{"compound": "Ni2Al3", "space_group": "P-3m1", "system": "Ir dissolved, element-rich limits at μ_i = μ_i(pure element) or where a vacancy formation energy reaches zero, other compounds neglected", "method": "RPBE on r2SCAN geometries", "remark": "the same calculation in r2SCAN missed its lab check", "Q (V_Ni mechanism, equilibrium, Ni-rich, from the most stable site) [eV]": 4.77, "equilibrium activation energy for diffusion by the Ni vacancy mechanism, relative to its most stable site (Al-rich limit) [eV]": 3.29}